Simulation summary

crystal & space group & system & functional & result \\
\hline
PtHg$_2$ & #123 & (100) slab, differently terminated & r2SCAN & surface energy 0.7 J/m2 \\
Sc2Ge3Br6Cl6 & P-31m & - & r²SCAN+rVV10 & bulk modulus 17 GPa \\
α′-HfMo$_2$O$_8$ & - & - & HSE06 & magnetic moment 0.0 μB/atom \\
SrYTe$_2$ & #166 & - & r2SCAN & magnetic moment 0.0 μB/atom \\